DFT results

amorphous InGaZnO$_{4}$, Zn atom (bonded to 4 O at 1.87 to 2.07 Å), defect-free, quenched sample 7 by r2SCAN (remark: such values missed their lab check; a learned potential made the glass; the sign means little, as η is near 1) => quadrupole coupling C_Q of ⁶⁷Zn 23.4 MHz, field-gradient asymmetry η 0.91